[HSE06 on r2SCAN geometries] hafnium-doped c-SrTiO3 (Pm-3m) (Hf on 6.25% of Ti sites, 1.0×10²¹ Hf atoms per cm³), periodic dopants in charge state q = 0, undoped lattice parameters from r2SCAN, w/o SOC (remark: not checked against measurements; forms that distort the whole host were lower): root-mean-square matrix element for electron scattering by dopants, multiplied by the cell volume, at wavevector transfer 0.80 Å⁻¹ and 0.09 eV from the band edge = 75 eV Å³
[LAK on r2SCAN geometries] Zn2SnO4 (P4122) with Ti on 6.25% of the Zn sites (1.5×10²¹ cm⁻³), periodic array of neutral dopants, site beside 6 O, at the undoped r2SCAN lattice, site symmetry 2, no spin-orbit coupling (remark: not checked against measurements): root-mean-square matrix element for electron scattering by dopants, multiplied by the cell volume, at wavevector transfer 0.81 Å⁻¹ and 1.69 eV from the band edge = 13 eV Å³